DFT results

## CaPtNpO6 (P-31c, #163)
r2SCAN shifted to the HSE06 gap results
threshold energy for direct absorption of 1 per micrometer: 3.16 eV
calculated onset energy in excess of the band gap Eg: 0.16 eV
threshold energy for direct absorption of 10 per micrometer: 3.57 eV
absorption coefficient at 589 nm from direct transitions: 0.00 per μm
ideal solar cell efficiency η (thickness L = 0.5 μm, direct absorption): 3.0 %

## C8H18Cl4Si2 (P-1, #2)
r2SCAN+rVV10 shifted to the HSE06 gap results
threshold energy for direct absorption of 1 per micrometer: 5.64 eV
calculated onset energy in excess of the band gap Eg: 0.08 eV
threshold energy for direct absorption of 10 per micrometer: 5.99 eV
absorption coefficient at 589 nm from direct transitions: 0.00 per μm
ideal solar cell efficiency η (thickness L = 0.5 μm, direct absorption): 0.0 %

## Y3(SeO3)4F (P63)
r2SCAN shifted to the HSE06 gap results
threshold energy for direct absorption of 1 per micrometer: 6.23 eV
calculated onset energy in excess of the band gap Eg: 0.02 eV
threshold energy for direct absorption of 10 per micrometer: 6.30 eV
absorption coefficient at 589 nm from direct transitions: 0.00 per μm
ideal solar cell efficiency η (thickness L = 0.5 μm, direct absorption): 0.0 %

## Na2HgOBr2 (Cmcm, #63)
r2SCAN+rVV10 shifted to the HSE06 gap results
threshold energy for direct absorption of 1 per micrometer: 4.30 eV
calculated onset energy in excess of the band gap Eg: 0.29 eV
threshold energy for direct absorption of 10 per micrometer: 5.07 eV
absorption coefficient at 589 nm from direct transitions: 0.00 per μm
ideal solar cell efficiency η (thickness L = 0.5 μm, direct absorption): 0.0 %